formula & case & functional & remark & principal ²⁹Si hyperfine value (smallest in size) [MHz] & principal ²⁹Si hyperfine value (middle in size) [MHz] & principal ²⁹Si hyperfine value (largest in size) [MHz] \\
\hline
c-silicon & substitutional Au complexed with F in an interstitial position, charge 0, spin 1, about Cs symmetry, nucleus: Si with 4 Si at 2.34 to 2.36 Å, 3.74 Å from the atom with the most spin & HSE06 & the ground state is unsure; the isotropic part lacks core polarization & -15.4 & -15.9 & -23.7 \\